| Compound | Space group | Theory | Calculated band gap E_g [eV] |
|---|---|---|---|
| Bi2In2Te2Se3 | R-3m | r2SCAN+rVV10 | 0.00 |